1. In–P bond cleavage in In(OH)2(H2O)-PH2 (a cluster model of InP) by OH⁻ in aqueous solution, 2 further explicit waters, etchant at 1 mol/L, an alternative to the lowest path found, hydrolysis: DLPNO-CCSD(T)/CBS//B3LYP-D4 plus ωB97M-V/SMD solvation (remark: this method missed its lab check; the vibrations don't confirm a saddle; the metal has fewer neighbors than in many solids, so may react far more easily than its film; the metal may hold too few waters; ωB97M-V's barriers on metals are below measured ones) free energy of activation ΔG_act (25 °C, max. rise from reactants or any prior minimum) 119.4 kJ mol⁻¹